With r2SCAN, we obtain for IrPtPd2Ge4 (Pm) a mean interatomic distance between iridium and its 10 nearest neighbouring atoms of 2.705 Å and a mean interatomic distance between platinum and its 10 nearest neighbouring atoms of 2.744 Å.